Simulation summary

orthorhombic CaTiO3 (space group Pnma)
functional: r2SCAN meta-GGA
ρ_calc: 4.05 g/cm^3
energy relative to competing phases: -32 meV atom⁻¹
cohesive energy (E_coh): 6.51 eV per atom
expt.: density 4.1 g/cm³ (293 K)

Ag₂HgSiTeSe₃ (space group Cm), (221) surface
functional: HSE06, as a correction to r2SCAN+rVV10
remark: about 0.4 eV more on a face of like energy; a learned potential puts a cut that couldn't be used 0.08 J/m² lower
HSE06 ionisation potential (IP) for the lowest-energy facet: 5.74 eV
E_vac − EC (HSE06): 4.93 eV

HoScB₄ (space group P6/mmm), (101̄3) surface
functional: r2SCAN meta-GGA
E_surf: 2.47 J m⁻²

Zr₄TaC₅ (space group I4/m)
functional: r2SCAN meta-GGA
ΔEf: -0.97 eV per atom

Co₂GaAl (space group Fm3̄m), (110) surface
functional: r2SCAN meta-GGA
workfunction: 4.95 eV

Cs₂ZnTe₂ (space group Ibam)
functional: r2SCAN+rVV10
incompressibility: 18 GPa

IrTa₇Nb₇ReO₄₀ (space group P1)
functional: r2SCANh
ΔEf: -2.73 eV per atom

Be2InSi2N5 (space group C2)
functional: r2SCAN meta-GGA
incompressibility: 207 GPa

BaNi5Ga3 (space group Cmme)
functional: r2SCAN meta-GGA
ρ_calc: 7.37 g/cm^3
cohesive energy (E_coh): 4.07 eV per atom
N(EF): 0.572 per eV per atom

La₅RhTe₄ (space group P4/nmm)
functional: DFT (PBEsol)
incompressibility: 58 GPa

Ti₁₂V₂Mo₂N₁₅ (space group Immm)
functional: r2SCAN meta-GGA
average volume per atom: 9.7 Å³/atom

La2ThScNi4 (space group P21/m)
functional: r2SCAN meta-GGA
calculated band gap: 0.00 eV

PbGd₁₅O₂₄ (space group P1̄)
functional: r2SCAN meta-GGA
remark: the magnetic order is undecided
net spin moment: 0.00 μ_B/atom

FeCoSi (space group Pnma), (210) surface
functional: r2SCAN meta-GGA
workfunction: 4.68 eV

NiRhGa₂ (space group Fm3̄m), (110) surface, slab: large
functional: learned potential, on a structure that it relaxed and DFT didn't
C adsorption energy from a machine-learned potential (geometry optimized with that potential, not DFT): 3.37 eV
adsorption energy of CH₃ predicted by a machine-learned interatomic potential on its own optimized structure, with no DFT optimization: 0.99 eV
machine-learning force field (MLFF) ΔE_ads(C) − ΔE_ads(CH₃) after MLFF relaxation with no DFT refinement: 2.37 eV

ZnGa₂SnP₄ (space group I4̄)
functional: r2SCAN meta-GGA
net spin moment: 0.00 μ_B/atom